We ran r²SCAN+rVV10 on a free-standing (001) film of 6 cation layers cut from anatase (I41/amd) TiO2 (2×2 cell, with 1 × (O replaced by 2 Cl) on each face per 57 Å² cell) (remark: not checked against measurements; these methods wrongly put other TiO2 phases below rutile) and found that its energy relative to the bulk rutile (P42/mnm) phase and free HCl and H2O at 0 K is 242.3 meV per cation and its energy of the bulk counterpart above bulk rutile (P42/mnm) is -4.3 meV per cation.